Simulation summary

## boron monophosphide, film, in (110) orientation,, ca. 10 Å thick, outermost phosphorus exchanged for arsenic
DFT (PBE) results
electron affinity (EA): 4.70 eV

## diamond cubic elemental silicon [Fd-3m], (111) face, 9.4 Å slab, dangling bonds saturated with H
DFT-LDA results
electron affinity (EA): 3.90 eV